DFT results

When an isolated system of one neutral molybdenum atom and one neutral cesium atom (lowest electronic state found) is calculated with scalar-relativistic r²SCAN, the ε_HOMO(R = 0.35 Å) is -2.77 eV, the ε_HOMO(R = 0.4 Å) is -3.60 eV, the ε_HOMO(R = 0.45 Å) is -3.64 eV, the ε_HOMO(R = 0.5 Å) is -3.78 eV, the ε_HOMO(R = 0.6 Å) is -3.87 eV and the ε_HOMO(R = 0.7 Å) is -3.34 eV.
When an isolated pair of neutral Sr and Tc atoms (lowest electronic state found) is calculated with scalar-relativistic r²SCAN, the ε_HOMO(R = 0.3 Å) is -2.16 eV, the ε_HOMO(R = 0.35 Å) is -2.55 eV, the ε_HOMO(R = 0.4 Å) is -2.94 eV, the ε_HOMO(R = 0.45 Å) is -2.50 eV, the ε_HOMO(R = 0.5 Å) is -2.71 eV and the ε_HOMO(R = 0.6 Å) is -3.33 eV.
We ran scalar-relativistic r²SCAN on an isolated pair of neutral Co and Hg atoms (lowest electronic state found) and found that its ε_HOMO(R = 0.8 Å) is -4.91 eV, its ε_HOMO(R = 0.9 Å) is -4.71 eV, its ε_HOMO(R = 1 Å) is -4.65 eV, its ε_HOMO(R = 1.1 Å) is -4.64 eV, its ε_HOMO(R = 1.2 Å) is -4.44 eV and its ε_HOMO(R = 1.3 Å) is -3.92 eV.
When an isolated pair of neutral B and Ca atoms (lowest electronic state found) is calculated with scalar-relativistic r²SCAN, the ε_HOMO(R = 0.35 Å) is -3.69 eV, the ε_HOMO(R = 0.4 Å) is -3.75 eV, the ε_HOMO(R = 0.45 Å) is -4.01 eV, the ε_HOMO(R = 0.5 Å) is -4.69 eV, the ε_HOMO(R = 0.6 Å) is -5.15 eV and the ε_HOMO(R = 0.7 Å) is -4.19 eV.
We ran scalar-relativistic r²SCAN on an isolated system of one neutral rubidium atom and one neutral tungsten atom (lowest electronic state found) and found that its ε_HOMO(R = 0.8 Å) is -4.64 eV, its ε_HOMO(R = 0.9 Å) is -4.51 eV, its ε_HOMO(R = 1 Å) is -4.94 eV, its ε_HOMO(R = 1.1 Å) is -4.18 eV, its ε_HOMO(R = 1.2 Å) is -4.06 eV and its ε_HOMO(R = 1.3 Å) is -4.32 eV.
We ran scalar-relativistic r²SCAN on an isolated system of one neutral vanadium atom and one neutral barium atom (lowest electronic state found) and found that its ε_HOMO(R = 1.3 Å) is -3.03 eV, its ε_HOMO(R = 1.4 Å) is -2.65 eV, its ε_HOMO(R = 1.5 Å) is -2.44 eV, its ε_HOMO(R = 1.6 Å) is -2.31 eV, its ε_HOMO(R = 1.8 Å) is -2.77 eV and its ε_HOMO(R = 2 Å) is -3.19 eV.
We ran scalar-relativistic r²SCAN on an isolated pair of neutral Ni and Zn atoms (lowest electronic state found) and found that its ε_HOMO(R = 0.25 Å) is -5.61 eV, its ε_HOMO(R = 0.3 Å) is -5.13 eV, its ε_HOMO(R = 0.35 Å) is -6.41 eV, its ε_HOMO(R = 0.4 Å) is -6.37 eV, its ε_HOMO(R = 0.45 Å) is -6.54 eV and its ε_HOMO(R = 0.5 Å) is -6.61 eV.
When an isolated system of one neutral fluorine atom and one neutral arsenic atom (lowest electronic state found) is calculated with scalar-relativistic r²SCAN, the ε_HOMO(R = 1 Å) is -4.14 eV, the ε_HOMO(R = 1.1 Å) is -4.30 eV, the ε_HOMO(R = 1.2 Å) is -4.52 eV, the ε_HOMO(R = 1.3 Å) is -4.78 eV, the ε_HOMO(R = 1.4 Å) is -5.05 eV and the ε_HOMO(R = 1.5 Å) is -5.33 eV.
We ran scalar-relativistic r²SCAN on an isolated pair of neutral Kr and Cd atoms (lowest electronic state found) and found that its ε_HOMO(R = 0.3 Å) is -3.18 eV, its ε_HOMO(R = 0.35 Å) is -3.16 eV, its ε_HOMO(R = 0.4 Å) is -2.31 eV, its ε_HOMO(R = 0.45 Å) is -2.99 eV, its ε_HOMO(R = 0.5 Å) is -3.37 eV and its ε_HOMO(R = 0.6 Å) is -2.42 eV.
We ran scalar-relativistic r²SCAN on an isolated pair of neutral H and Sc atoms (lowest electronic state found) and found that its ε_HOMO(R = 1.2 Å) is -3.93 eV, its ε_HOMO(R = 1.3 Å) is -3.93 eV and its ε_HOMO(R = 1.4 Å) is -2.56 eV.
When an isolated system of one neutral neon atom and one neutral palladium atom (lowest electronic state found) is calculated with scalar-relativistic r²SCAN, the ε_HOMO(R = 1.1 Å) is -4.89 eV, the ε_HOMO(R = 1.2 Å) is -4.81 eV, the ε_HOMO(R = 1.3 Å) is -4.72 eV, the ε_HOMO(R = 1.4 Å) is -4.62 eV, the ε_HOMO(R = 1.5 Å) is -4.50 eV and the ε_HOMO(R = 1.6 Å) is -4.38 eV.
When an isolated system of one neutral lithium atom and one neutral bismuth atom (lowest electronic state found) is calculated with scalar-relativistic r²SCAN, the ε_HOMO(R = 0.125 Å) is -7.60 eV, the ε_HOMO(R = 0.15 Å) is -7.52 eV, the ε_HOMO(R = 0.2 Å) is -7.49 eV, the ε_HOMO(R = 0.25 Å) is -7.40 eV, the ε_HOMO(R = 0.3 Å) is -7.20 eV and the ε_HOMO(R = 0.35 Å) is -7.01 eV.
When an isolated system of one neutral cesium atom and one neutral hafnium atom (lowest electronic state found) is calculated with scalar-relativistic r²SCAN, the ε_HOMO(R = 0.4 Å) is -4.16 eV, the ε_HOMO(R = 0.45 Å) is -4.47 eV, the ε_HOMO(R = 0.5 Å) is -4.89 eV, the ε_HOMO(R = 0.6 Å) is -4.39 eV, the ε_HOMO(R = 0.7 Å) is -2.03 eV and the ε_HOMO(R = 0.8 Å) is -2.90 eV.
We ran scalar-relativistic r²SCAN on an isolated system of one neutral aluminum atom and one neutral tellurium atom (lowest electronic state found) and found that its ε_HOMO(R = 0.5 Å) is -2.46 eV, its ε_HOMO(R = 0.6 Å) is -3.24 eV, its ε_HOMO(R = 0.7 Å) is -2.68 eV, its ε_HOMO(R = 0.8 Å) is -2.77 eV, its ε_HOMO(R = 0.9 Å) is -3.05 eV and its ε_HOMO(R = 1 Å) is -3.26 eV.
We ran scalar-relativistic r²SCAN on an isolated pair of neutral P and Zn atoms (lowest electronic state found) and found that its ε_HOMO(R = 0.2 Å) is -4.06 eV, its ε_HOMO(R = 0.25 Å) is -3.74 eV, its ε_HOMO(R = 0.3 Å) is -3.26 eV, its ε_HOMO(R = 0.35 Å) is -2.15 eV, its ε_HOMO(R = 0.4 Å) is -1.94 eV and its ε_HOMO(R = 0.45 Å) is -2.17 eV.
When an isolated system of one neutral indium atom and one neutral tantalum atom (lowest electronic state found) is calculated with scalar-relativistic r²SCAN, the ε_HOMO(R = 0.4 Å) is -4.64 eV, the ε_HOMO(R = 0.45 Å) is -4.35 eV, the ε_HOMO(R = 0.5 Å) is -3.99 eV, the ε_HOMO(R = 0.6 Å) is -3.78 eV, the ε_HOMO(R = 0.7 Å) is -4.35 eV and the ε_HOMO(R = 0.8 Å) is -3.81 eV.